Calculated properties

When orthorhombic Sb$_7$As in Fmm2 is calculated with DFT (LDA) (remark: doubtful: it includes the strain energy of another functional's geometry), the mixing energy relative to Sb and As in the Imma structure is 10.91 meV atom⁻¹.